Ba<sub>3</sub>Mo<sub>2</sub>O<sub>8</sub>(20-1) slab in No. 15 by r²SCAN => surface energy 0.53 J/m2
Ru<sub>3</sub>PdGa<sub>4</sub>(112) slab in No. 47 by r²SCAN => surface energy 1.74 J/m2
Ba<sub>2</sub>YFe<sub>3</sub>O<sub>8</sub>(102) slab in No. 123 by r²SCAN (remark: may be polar) => surface energy 1.06 J/m2
Ti<sub>5</sub>CuSb<sub>3</sub>(0001) slab in No. 193 by r²SCAN => surface energy 1.43 J/m2
Fe<sub>3</sub>Co(100) slab in No. 123 by r²SCAN => surface energy 2.66 J/m2
Co<sub>8</sub>N(110) slab in No. 225 by r²SCAN => surface energy 2.27 J/m2
ordered Mg<sub>3.75</sub>Hg<sub>0.25</sub>In(113) slab in No. 123 by r²SCAN => surface energy 0.66 J/m2
FeCo3B4 in Pm, (012) surface by r²SCAN => surface energy 2.22 J/m2
fcc mercury(331) slab by r²SCAN (remark: perhaps lowered by a distortion) => surface energy 0.16 J/m2
B2 TiBe(211) slab by GGA-PBEsol => surface energy 2.79 J/m2
LiAlTiO<sub>4</sub>(001) slab in No. 95 by r²SCAN => surface energy 1.19 J/m2
BaRh<sub>5</sub>P<sub>3</sub>(130) slab in No. 63 by r²SCAN => surface energy 1.34 J/m2
lithium scandate (LiScO<sub>2</sub>) in No. 141, (100)-oriented surface by r²SCAN => surface energy 1.05 J/m2
silica (SiO<sub>2</sub>) in No. 12, (110)-oriented surface by r²SCAN (remark: perhaps lowered by a distortion) => surface energy 0.97 J/m2; vs experiment: SiO2 (phase not stated): mean surface energy 0.287 J/m²
AgAsO<sub>3</sub>(11-23) slab in No. 148 by r²SCAN => surface energy 0.53 J/m2
Ac<sub>2</sub>MnO<sub>5</sub>(001) slab in No. 62 by r2SCAN+rVV10 => surface energy 0.99 J/m2
Na<sub>3</sub>PdIn<sub>3</sub>O<sub>8</sub>(11-2) slab in No. 12 by r²SCAN => surface energy 0.92 J/m2
Ba<sub>2</sub>PbO<sub>3</sub>(101) slab in No. 2 by r²SCAN => surface energy 0.35 J/m2
A15 Ti3Ir in Pm-3n, (221) surface by GGA-PBEsol => surface energy 2.34 J/m2
Cu<sub>2</sub>Al<sub>2</sub>Te<sub>3</sub>Se(20-1) slab in No. 5 by r2SCAN+rVV10 => surface energy 0.58 J/m2
ZrNb7 in R-3m, (01-15) surface by r²SCAN => surface energy 2.24 J/m2
orthorhombic BeSiN2 in Pna21, (320) surface by r2SCAN+rVV10 (remark: may be polar) => surface energy 3.05 J/m2
scheelite-type hafnium germanate(001) slab by r²SCAN => surface energy 1.19 J/m2
C49-titanium disilicide(131) slab by r²SCAN => surface energy 1.64 J/m2